Calculated properties

| Compound | Space group | Method | Result |
|---|---|---|---|
| As1 In4 P3 | #38 | r²SCAN+rVV10 | elastic stiffness constant C11 119 GPa; elastic stiffness constant C12 31.0 GPa; elastic stiffness constant C13 53.9 GPa; elastic stiffness constant C22 119 GPa; elastic stiffness constant C23 54.1 GPa; elastic stiffness constant C33 95.7 GPa |
| Cd2 Se1 Te1 | #156 | r²SCAN+rVV10 | elastic stiffness constant C11 65.9 GPa; elastic stiffness constant C12 40.3 GPa; elastic stiffness constant C13 33.8 GPa; elastic stiffness constant C33 76.9 GPa; elastic stiffness constant C44 11.2 GPa; elastic stiffness constant C14 -1.1 GPa |
| Co2 V1 Zr2 | #71 | r2SCAN meta-GGA | elastic stiffness constant C44 36.4 GPa; elastic stiffness constant C55 27.5 GPa; elastic stiffness constant C66 51.8 GPa |
| La2CuZnAl6 | P4mm | r2SCAN meta-GGA | elastic stiffness constant C11 152 GPa; elastic stiffness constant C12 31.0 GPa; elastic stiffness constant C13 62.6 GPa; elastic stiffness constant C33 124 GPa; elastic stiffness constant C44 69.8 GPa; elastic stiffness constant C66 58.5 GPa |
| Ta5WMo4 | P4/mmm | r2SCAN meta-GGA | elastic stiffness constant C11 395 GPa; elastic stiffness constant C12 169 GPa; elastic stiffness constant C13 169 GPa; elastic stiffness constant C33 389 GPa; elastic stiffness constant C44 60.7 GPa; elastic stiffness constant C66 62.2 GPa |
| Ag14 Mg1 Sn1 | #123 | r2SCAN meta-GGA | elastic stiffness constant C11 143 GPa; elastic stiffness constant C12 60.3 GPa; elastic stiffness constant C13 85.9 GPa; elastic stiffness constant C33 116 GPa; elastic stiffness constant C44 43.3 GPa; elastic stiffness constant C66 13.6 GPa |
| NaCl-type GdN | - | r2SCAN meta-GGA | elastic stiffness constant C11 312 GPa; elastic stiffness constant C12 82.7 GPa; elastic stiffness constant C44 113 GPa |
| Ca1 H4 O4 P2 | #15 | r²SCAN+rVV10 | elastic stiffness constant C46 -3.0 GPa |